Calculated properties

Compound  Symmetry  Functional  Result
rhombohedral SrCa₂Ni₉  #166  r²SCAN  main component V_zz of the EFG tensor at Sr 6.46 ×10²¹ V/m²; asymmetry parameter of the electric field gradient at Sr 0.00; Sr quadrupolar coupling constant C_Q (absolute value) 47.6 MHz; highest-frequency Sr NQR line 7.94 MHz; main component V_zz of the EFG tensor at Ca 0.29 ×10²¹ V/m²; asymmetry parameter of the electric field gradient at Ca 0.00
triclinic NaSc₃(H₂PO₃)₆(HPO₃)₂  #2  r²SCAN  main component V_zz of the EFG tensor at Na -0.53 ×10²¹ V/m²; asymmetry parameter of the electric field gradient at Na 0.22; Na quadrupolar coupling constant C_Q (absolute value) 1.33 MHz; highest-frequency Na NQR line 0.673 MHz
monoclinic C₁₂H₁₉NO₂  #9  r2SCAN+rVV10  main component V_zz of the EFG tensor at N -7.45 ×10²¹ V/m²; asymmetry parameter of the electric field gradient at N 0.08; N quadrupolar coupling constant C_Q (absolute value) 3.68 MHz; highest-frequency N NQR line 2.84 MHz
tetragonal Ti₃MnIr₂  #123  r²SCAN  main component V_zz of the EFG tensor at Mn 2.98 ×10²¹ V/m²; asymmetry parameter of the electric field gradient at Mn 0.00; Mn quadrupolar coupling constant C_Q (absolute value) 23.8 MHz; highest-frequency Mn NQR line 7.13 MHz
BiCr(SeO3)3  P212121  r2SCAN+U  main component V_zz of the EFG tensor at Bi -28.4 ×10²¹ V/m²; asymmetry parameter of the electric field gradient at Bi 0.41; Bi quadrupolar coupling constant C_Q (absolute value) 290 MHz; highest-frequency Bi NQR line 47.7 MHz; main component V_zz of the EFG tensor at Cr -2.06 ×10²¹ V/m²; asymmetry parameter of the electric field gradient at Cr 0.39
Ag3SF  P21/c  r²SCAN  main component V_zz of the EFG tensor at S 5.09 ×10²¹ V/m²; asymmetry parameter of the electric field gradient at S 0.96; S quadrupolar coupling constant C_Q (absolute value) 8.55 MHz; highest-frequency S NQR line 4.89 MHz; main component V_zz of the EFG tensor at F 4.61 ×10²¹ V/m²; asymmetry parameter of the electric field gradient at F 0.83
NiBiAs  Pmn21  r²SCAN  main component V_zz of the EFG tensor at Ni 0.76 ×10²¹ V/m²; asymmetry parameter of the electric field gradient at Ni 0.62; Ni quadrupolar coupling constant C_Q (absolute value) 2.96 MHz; highest-frequency Ni NQR line 1.57 MHz; main component V_zz of the EFG tensor at Bi 22.8 ×10²¹ V/m²; asymmetry parameter of the electric field gradient at Bi 0.54
rhombohedral La₂Mn₂Ni₁₅  #166  r²SCAN  main component V_zz of the EFG tensor at La 9.19 ×10²¹ V/m²; asymmetry parameter of the electric field gradient at La 0.00; La quadrupolar coupling constant C_Q (absolute value) 45.8 MHz; highest-frequency La NQR line 9.81 MHz; main component V_zz of the EFG tensor at Mn 4.67 ×10²¹ V/m²; asymmetry parameter of the electric field gradient at Mn 0.00
Sc2Ag2C  R-3m  r²SCAN  main component V_zz of the EFG tensor at Sc -0.10 ×10²¹ V/m²; asymmetry parameter of the electric field gradient at Sc 0.00; Sc quadrupolar coupling constant C_Q (absolute value) 0.525 MHz; highest-frequency Sc NQR line 0.112 MHz; main component V_zz of the EFG tensor at Ag 2.94 ×10²¹ V/m²; asymmetry parameter of the electric field gradient at Ag 0.00
K2NaHoCl6  P21/c  r2SCAN+rVV10  main component V_zz of the EFG tensor at K -0.73 ×10²¹ V/m²; asymmetry parameter of the electric field gradient at K 0.28; K quadrupolar coupling constant C_Q (absolute value) 1.07 MHz; highest-frequency K NQR line 0.541 MHz; main component V_zz of the EFG tensor at Na -0.159 ×10²¹ V/m²; asymmetry parameter of the electric field gradient at Na 0.97
KBa4(BO3)3  Ama2  r²SCAN  main component V_zz of the EFG tensor at K 0.72 ×10²¹ V/m²; asymmetry parameter of the electric field gradient at K 0.47; K quadrupolar coupling constant C_Q (absolute value) 1.06 MHz; highest-frequency K NQR line 0.547 MHz
orthorhombic Y₃Cu₄Ge₂Si₂  #71  r²SCAN  main component V_zz of the EFG tensor at Cu -2.13 ×10²¹ V/m²; asymmetry parameter of the electric field gradient at Cu 0.46; Cu quadrupolar coupling constant C_Q (absolute value) 11.4 MHz; highest-frequency Cu NQR line 5.88 MHz; main component V_zz of the EFG tensor at Ge 7.51 ×10²¹ V/m²; asymmetry parameter of the electric field gradient at Ge 0.65
La5CuBi3  P63/mcm  r2SCAN+rVV10  main component V_zz of the EFG tensor at Cu -1.13 ×10²¹ V/m²; asymmetry parameter of the electric field gradient at Cu 0.00; Cu quadrupolar coupling constant C_Q (absolute value) 6.01 MHz; highest-frequency Cu NQR line 3.00 MHz; main component V_zz of the EFG tensor at Bi 10.1 ×10²¹ V/m²; asymmetry parameter of the electric field gradient at Bi 0.96
C4H8N2O2  Pbca  r2SCAN+rVV10  main component V_zz of the EFG tensor at O -13.8 ×10²¹ V/m²; asymmetry parameter of the electric field gradient at O 0.38; O quadrupolar coupling constant C_Q (absolute value) 8.57 MHz; highest-frequency O NQR line 2.50 MHz; main component V_zz of the EFG tensor at N -6.37 ×10²¹ V/m²; asymmetry parameter of the electric field gradient at N 0.43
tetragonal SrPd₄Ga₂  #136  r²SCAN  main component V_zz of the EFG tensor at Sr -1.51 ×10²¹ V/m²; asymmetry parameter of the electric field gradient at Sr 0.96; Sr quadrupolar coupling constant C_Q (absolute value) 11.2 MHz; highest-frequency Sr NQR line 1.71 MHz; main component V_zz of the EFG tensor at Pd -4.92 ×10²¹ V/m²; asymmetry parameter of the electric field gradient at Pd 0.39
monoclinic C₁₅H₁₂N₂O₂S  #4  r2SCAN+rVV10  main component V_zz of the EFG tensor at S 21.4 ×10²¹ V/m²; asymmetry parameter of the electric field gradient at S 0.80; S quadrupolar coupling constant C_Q (absolute value) 35.9 MHz; highest-frequency S NQR line 19.8 MHz
tetragonal Fr₂HgCl₂F₂  #139  r2SCAN+rVV10  main component V_zz of the EFG tensor at F 7.91 ×10²¹ V/m²; asymmetry parameter of the electric field gradient at F 0.13
C24H22Na2O12P4  P-1  r2SCAN+rVV10  main component V_zz of the EFG tensor at Na 0.71 ×10²¹ V/m²; asymmetry parameter of the electric field gradient at Na 0.68; Na quadrupolar coupling constant C_Q (absolute value) 1.78 MHz; highest-frequency Na NQR line 0.956 MHz
rhombohedral BiIn₂CrO₆  #146  r2SCAN+U  main component V_zz of the EFG tensor at Bi 12.5 ×10²¹ V/m²; asymmetry parameter of the electric field gradient at Bi 0.00; Bi quadrupolar coupling constant C_Q (absolute value) 127 MHz; highest-frequency Bi NQR line 21.2 MHz; main component V_zz of the EFG tensor at Cr 0.099 ×10²¹ V/m²; asymmetry parameter of the electric field gradient at Cr 0.00
triclinic C₂₆H₁₆N₈O₂  #2  r2SCAN+rVV10  main component V_zz of the EFG tensor at O 14.6 ×10²¹ V/m²; asymmetry parameter of the electric field gradient at O 0.52; O quadrupolar coupling constant C_Q (absolute value) 9.02 MHz; highest-frequency O NQR line 2.58 MHz
orthorhombic lanthanum silver oxysulfide  #54  r²SCAN  main component V_zz of the EFG tensor at Ag -14.8 ×10²¹ V/m²; asymmetry parameter of the electric field gradient at Ag 0.52; main component V_zz of the EFG tensor at La 9.25 ×10²¹ V/m²; asymmetry parameter of the electric field gradient at La 0.18; La quadrupolar coupling constant C_Q (absolute value) 46.1 MHz; highest-frequency La NQR line 9.84 MHz
BaSrCa2Se4  P2/m  r2SCAN+rVV10  main component V_zz of the EFG tensor at Ba -2.60 ×10²¹ V/m²; asymmetry parameter of the electric field gradient at Ba 0.60; Ba quadrupolar coupling constant C_Q (absolute value) 14.8 MHz; highest-frequency Ba NQR line 7.84 MHz; main component V_zz of the EFG tensor at Sr -1.33 ×10²¹ V/m²; asymmetry parameter of the electric field gradient at Sr 0.41
orthorhombic CuAu₁₄Si  #38  r²SCAN  main component V_zz of the EFG tensor at Cu -0.45 ×10²¹ V/m²; asymmetry parameter of the electric field gradient at Cu 0.92; Cu quadrupolar coupling constant C_Q (absolute value) 2.37 MHz; highest-frequency Cu NQR line 1.34 MHz; main component V_zz of the EFG tensor at Si 1.81 ×10²¹ V/m²; asymmetry parameter of the electric field gradient at Si 0.36
orthorhombic Gd₂HfO₅  #62  r²SCAN  main component V_zz of the EFG tensor at Hf -23.1 ×10²¹ V/m²; asymmetry parameter of the electric field gradient at Hf 0.56; Hf quadrupolar coupling constant C_Q (absolute value) 1885 MHz; highest-frequency Hf NQR line 391 MHz
ZrNi6Ge6  P6/mmm  r²SCAN  main component V_zz of the EFG tensor at Zr -4.96 ×10²¹ V/m²; asymmetry parameter of the electric field gradient at Zr 0.00; Zr quadrupolar coupling constant C_Q (absolute value) 21.1 MHz; highest-frequency Zr NQR line 6.33 MHz; main component V_zz of the EFG tensor at Ni 2.46 ×10²¹ V/m²; asymmetry parameter of the electric field gradient at Ni 0.73
monoclinic C₈H₁₈Cu₂I₂N₂  #14  r2SCAN+rVV10  main component V_zz of the EFG tensor at N -7.13 ×10²¹ V/m²; asymmetry parameter of the electric field gradient at N 0.03; N quadrupolar coupling constant C_Q (absolute value) 3.52 MHz; highest-frequency N NQR line 2.67 MHz; main component V_zz of the EFG tensor at Cu 10.4 ×10²¹ V/m²; asymmetry parameter of the electric field gradient at Cu 0.69
Fe5Ga  Cmmm  r²SCAN  main component V_zz of the EFG tensor at Ga 2.99 ×10²¹ V/m²; asymmetry parameter of the electric field gradient at Ga 0.46; Ga quadrupolar coupling constant C_Q (absolute value) 12.4 MHz; highest-frequency Ga NQR line 6.40 MHz
orthorhombic PdAu₈Sn₂  #71  r²SCAN  main component V_zz of the EFG tensor at Pd -1.39 ×10²¹ V/m²; asymmetry parameter of the electric field gradient at Pd 0.22; Pd quadrupolar coupling constant C_Q (absolute value) 22.2 MHz; highest-frequency Pd NQR line 6.60 MHz; main component V_zz of the EFG tensor at Sn -4.07 ×10²¹ V/m²; asymmetry parameter of the electric field gradient at Sn 0.40
hexagonal Sc₅CuIn₃  #193  r²SCAN  main component V_zz of the EFG tensor at Cu -1.56 ×10²¹ V/m²; asymmetry parameter of the electric field gradient at Cu 0.00; Cu quadrupolar coupling constant C_Q (absolute value) 8.30 MHz; highest-frequency Cu NQR line 4.15 MHz; main component V_zz of the EFG tensor at In -11.1 ×10²¹ V/m²; asymmetry parameter of the electric field gradient at In 0.91
tetragonal SrRh₄Ge₆  #121  r²SCAN  main component V_zz of the EFG tensor at Sr 8.30 ×10²¹ V/m²; asymmetry parameter of the electric field gradient at Sr 0.00; Sr quadrupolar coupling constant C_Q (absolute value) 61.2 MHz; highest-frequency Sr NQR line 10.2 MHz; main component V_zz of the EFG tensor at Rh 5.69 ×10²¹ V/m²; asymmetry parameter of the electric field gradient at Rh 0.70
BaRh2SnGe  I4mm  r²SCAN  main component V_zz of the EFG tensor at Sn 1.81 ×10²¹ V/m²; asymmetry parameter of the electric field gradient at Sn 0.00; main component V_zz of the EFG tensor at Ge 7.58 ×10²¹ V/m²; asymmetry parameter of the electric field gradient at Ge 0.00; Ge quadrupolar coupling constant C_Q (absolute value) 35.9 MHz; highest-frequency Ge NQR line 5.99 MHz
monoclinic K₂PbIn₂O₆  #12  r²SCAN  main component V_zz of the EFG tensor at In 6.95 ×10²¹ V/m²; asymmetry parameter of the electric field gradient at In 0.12; In quadrupolar coupling constant C_Q (absolute value) 130 MHz; highest-frequency In NQR line 21.6 MHz